{"compound": "w-AlN", "system": "Ru substitutional on Al (Ru_{Al}), spin state with total moment 1 μB for defect charge +2 and 0 μB for defect charge +1", "method": "r2SCAN", "remark": "such values missed their lab check", "emission width at 0 K (electron capture at charge +2) [eV]": 0.51}
{"compound": "ZrO2 (polar orthorhombic, No. 29) doped with Gd and Nb on 12.5% and 12.5% of the cation sites respectively", "system": "zero stress, single Zr24Gd4Nb4O64 SQS, single domain, axis 1 ∥ long axis, axis 3 ∥ P (fluorite reference)", "method": "r2SCAN+rVV10", "remark": "not checked against measurements", "elastic constant C11 [GPa]": 304, "elastic constant C22 [GPa]": 354, "elastic constant C33 [GPa]": 332, "elastic constant C23 [GPa]": 111, "elastic constant C13 [GPa]": 84, "elastic constant C12 [GPa]": 116}
{"compound": "amorphous indium gallium zinc oxide with an atomic ratio of In:Ga:Zn = 1:3:2", "system": "O atom (bonded to 2 Ga and 1 Zn; 2.70 Å from the defect) at interstitial H (charge -1; as H on metal; nearest metals Ga at 1.6 Å, Zn at 2.0 Å, Ga at 2.6 Å, Ga at 2.9 Å and Ga at 3.0 Å)", "method": "HSE06 on r2SCAN geometries", "remark": "such values missed their lab check; a learned potential made the glass; usually not the lowest form at this charge", "quadrupole coupling C_Q of ¹⁷O [MHz]": 3.85}
{"compound": "the aqueous conversion of [TiOF4]²⁻ (distorted square pyramidal, singlet) to [TiF4(OH)2]²⁻ (octahedral, singlet)", "system": "balanced by liquid water", "method": "PBE0-D3(BJ)/SMD//B3LYP-D4 with no outer waters", "remark": "not checked against measurements", "standard Gibbs energy change at 25 °C [kJ/mol]": 17.7}
{"compound": "first transition state in the aqueous cleavage of the Si-N bond of Si(NH2)3-NH2 (a cluster model of silicon nitride) by water (helped by acetic acid)", "system": "3 further explicit waters, etchant at 1 mol/L, associative path; at this point: Si-O forms", "method": "ωB97M-V/SMD//B3LYP-D4", "Si-N Wiberg bond order (bond to the leaving group)": 0.50, "intrinsic atomic orbital charge on the central Si [e]": 1.73, "intrinsic atomic orbital charge on the leaving N [e]": -0.78, "Si-O Wiberg bond order (forming bond)": 0.20}
{"compound": "α-cristobalite SiO2(101) terminated by 4.9 non-geminal single silanol groups per nm²", "system": "reaction O-Hf(NEtMe)3* → O-Hf(NEtMe)(NMeCHMe)* + HNEtMe (hydrogen transfer between ligands; following O-H* + Hf(NEtMe)4 → O-Hf(NEtMe)3* + HNEtMe; the grafted Hf is bonded to one O and one OH of the surface), lateral cell area of 1.63 nm²", "method": "transition-state theory on HSE06-D3(BJ)//r2SCAN+rVV10", "remark": "not checked against measurements; the products lie above the transition state", "log10 of the rate constant of crossing the barrier in s⁻¹ (100 °C)": -5.0, "log10 of the rate constant of crossing the barrier in s⁻¹ (200 °C)": -1.2, "log10 of the rate constant of crossing the barrier in s⁻¹ (300 °C)": 1.3, "log10 of the rate constant of crossing the barrier in s⁻¹ (400 °C)": 3.1}
{"compound": "Ru(0001) with one hcp-bound O atom per four top-layer Ru atoms (2×2 periodicity)", "system": "surface O atom (bonded to 3 Ru, and to Al of the adsorbate; 0.2 Å above the adsorbate-free surface's top heavy atom) beside reacted AlHMe2 (split into CH4Al (on O and Ru) and CH3 (on Ru)), at a coverage of 0.99/nm²", "method": "RPBE ΔSCF on r2SCAN+rVV10 geometries", "remark": "its lab check passed, but had no case like this; other products may be lower", "core-level O 1s binding energy (from the Fermi level, calibrated to one measured line) [eV]": 530.68}
{"compound": "a-HfO2 (6.7 OH/nm²) after dissociative adsorption of MoCl5 into MoCl4* and Cl*", "system": "reaction MoCl4* + H2 → MoHCl3* + HCl, 1.19 nm² slab cell, gas phase at 10 Pa", "method": "transition-state theory on r2SCAN+rVV10", "remark": "not checked against measurements; one patch of a glass that a learned potential made", "Arrhenius activation energy of the reaction from the adsorbed state (250 °C) [eV]": 1.08, "log10 of the prefactor of the reaction from the adsorbed state in s⁻¹ (250 °C)": 10.6, "log10 of the rate constant of the reaction from the adsorbed state in s⁻¹ (250 °C)": 0.2, "log10 of the reverse rate constant in s⁻¹ (250 °C)": 11.0, "Arrhenius activation energy of desorption of the gaseous product (250 °C) [eV]": 0.44, "log10 of the prefactor of desorption of the gaseous product in s⁻¹ (250 °C)": 15.1}
{"compound": "Hf_In + H near the interface of amorphous HfO2 on amorphous In2O3", "system": "3.0 angstroms inside the In2O3 (amorphous) from interface 1", "method": "HSE06", "remark": "one site in one model", "net spin moment (charge state +3) [μB]": 1, "largest Hirshfeld spin of one atom, on O (charge state +3) [μB]": 0.56}
{"compound": "Si(110)-H surface", "system": "reaction SnCl4(g) + H* → SnCl3* + HCl(g) (exchange with a surface group; the two bonds swap partners) at a surface Si atom, lateral cell area of 1.25 nm²", "method": "rev-vdW-DF2//r2SCAN+rVV10", "remark": "not checked against measurements", "activation barrier (from the adsorbed state) [eV]": 1.69, "transition-state energy (relative to the separated reactants) [eV]": 1.36, "reverse barrier (from the adsorbed products) [eV]": 1.76, "overall barrier (largest rise from any state to a later one, desorption included) [eV]": 1.69}
{"compound": "p(2×2)-O/Ir(111) (0.25 ML, fcc hollow)", "system": "Cl atom (bonded to B) of intact adsorbed BCl3, at a coverage of 0.98/nm²", "method": "PBEsol ΔSCF on r2SCAN+rVV10 geometries", "remark": "its lab check passed, but had no case like this; partly dissociated, with a bond stretched by over 18%; a bond of the surface opens", "core-level Cl 2p3/2 binding energy (from the Fermi level, calibrated to one measured line) [eV]": 198.54}
{"compound": "gas-phase silylation Pt(CH3)3Cp + Si2H6 → Pt(SiH3)(CH3)2Cp + SiH3CH3", "method": "r2SCAN-D4//ωB97X-D3(BJ)", "remark": "not checked against measurements", "reaction enthalpy at 298 K [kJ/mol]": -114.4}
{"compound": "monoclinic InGaZnO4", "space_group": "P2/m, no. 10", "system": "Sn-vacancy pair (Sn_{Ga}–V_{Ga}), Ga and Zn ordered in rows, charge -1, spin 1/2, about C1 symmetry, nucleus: O with 3 In at 2.09 to 2.11 Å, 3.17 Å from the atom with the most spin", "method": "PBEsol on HSE06 geometries", "remark": "this charge is never the stable one", "isotropic ¹⁷O hyperfine coupling a [MHz]": -5.91, "axial ¹⁷O hyperfine coupling b (A∥ = a + 2b) [MHz]": -10.6, "quadrupole coupling eQVzz/h of ¹⁷O [MHz]": 2.30, "net spin on the atom (in its Voronoi cell) [electrons]": 0.071}
{"compound": "hydroxylated bixbyite In2O3(111) slab carrying 3.4 bridge-bonded OH per nm²", "system": "band of the O-H stretch of OH bonded to three In (one mode per cell) at the reacting site before the step O-H* + MoO2Cl2 → O-MoO2Cl* + HCl, A_cell = 1.8 nm²", "method": "PBEsol", "remark": "not checked against measurements", "infrared intensity (per cell, field normal to the surface) [km/mol]": 17}
{"compound": "cubic BN", "space_group": "F-43m, no. 216", "system": "fully relaxed (111)[-1-12] shear deformation", "method": "r2SCAN", "strain normal to the plane (at 21% shear strain) [%]": 2.5, "strain normal to the plane (at 23.2% shear strain) [%]": 3.6, "strain normal to the plane (at 24% shear strain) [%]": 4.1, "strain normal to the plane (at 24.5% shear strain) [%]": 4.5, "strain normal to the plane (at 24.9% shear strain) [%]": 5.5}
{"compound": "amorphous indium gallium zinc oxide with an atomic ratio of In:Ga:Zn = 2:1:1", "system": "O atom (bonded to 1 Ga and 2 Zn at 1.81 to 1.91 Å), defect-free, melt-quenched sample 7", "method": "LAK on r2SCAN geometries", "remark": "such values missed their lab check; a learned potential made the glass", "quadrupole coupling C_Q of ¹⁷O [MHz]": 4.40}